Calculated properties

| crystal | space group | theory | remark | energy of mixing from Hf2Ga and Hf2Al in the I4/mcm structure [meV/atom] |
|---|---|---|---|---|
| Hf4AlGa | No. 97 | AM05 | doubtful: it includes the strain energy of another functional's geometry | -3.794 |